Calculated properties

Sr3CaIr2O9 (space group P-3m1); DFT-r2SCAN (remark: the magnetic order is undecided); net magnetization 0.0 μB/atom
Bi8 Te3 (space group #166); HSE06+D3; net magnetization 0.0 μB/atom
Ni1 Zn5 (space group #189); r2SCAN+rVV10; net magnetization 0.0 μB/atom
Mg2 Mn1 O6 W1 (space group #146); r2SCAN+U; net magnetization 0.0 μB/atom
In1 Pd2 Se3 (space group #164); r2SCAN+rVV10; net magnetization 0.0 μB/atom
H1 Rb1 Sn1 (space group #11); r2SCAN+rVV10; net magnetization 0.0 μB/atom
ScHfSn (space group P63/mmc); DFT-r2SCAN; net magnetization 0.2 μB/atom
O8 Sn1 Zr3 (space group #3); DFT-PBEsol; net magnetization 0.0 μB/atom